- W on Ga's site with added H near the interface of amorphous SiO2 on amorphous InGaZnO4 (model 2), 2.5 angstroms inside the InGaZnO4 (amorphous) from interface 1: HSE06 (remark: one site in one model; a metastable level; the glass itself may hold the carrier; the passivant doesn't stay bonded at the defect; includes a wider rearrangement of the stack; an unsure charge correction; its depth differs with its charge; this method missed its lab check) transition level above valence band of amorphous InGaZnO4 (+3/+2) 2.32 eV
- V_O defect in the interface region of a-HfO2 on a-InGaZnO4, site with 1 Ga, 1 In and 1 Zn neighbors in amorphous InGaZnO4, 6.5 Å away from interface 2: r²SCAN (remark: one site in one model; one charge is only metastable; the glass itself may hold the carrier; a nearby site is lower; a lower state of another sort isn't counted; a lower structure may be missing; the same calculation in HSE06 missed its lab check) transition level above valence band of amorphous InGaZnO4 (+2/+1) 1.62 eV
- V_O with 2 N substituting for 2 adjacent O, near the amorphous Al2O3/amorphous InGaZnO4 interface, 2.4 angstroms inside the InGaZnO4 (amorphous) from interface 1: HISS (remark: one site in one model; a metastable level in HSE06; a nearby site is lower; a lower state of another sort isn't counted; the defect moves or rebonds away from this site; includes a wider rearrangement of the stack; the same calculation in HSE06 missed its lab check) transition level above valence band of amorphous InGaZnO4 (+1/0) 1.62 eV